Computed values

Calculations on LiSrSeBr (R-3m) with r²SCAN+rVV10 yield an E_form of -2.00 eV atom⁻¹.
Calculations on Cs3(SeO4)F (I4/mcm) with DFT (r2SCAN) yield an E_form of -1.86 eV atom⁻¹.